{"compound": "ordered Ge0.75Si0.25O2", "space_group": "Imm2, no. 44", "method": "GGA-PBEsol", "enthalpy of formation [eV/atom]": -1.9}
{"compound": "ordered In0.5Al1.5O3", "space_group": "R-3, no. 148", "method": "GGA-PBEsol", "enthalpy of formation [eV/atom]": -2.7}